In$_{2}$PSb [#156] / GGA-PBE / bulk modulus 45 GPa
Al$_{4}$As$_{3}$P [#215] / SCAN / bulk modulus 78 GPa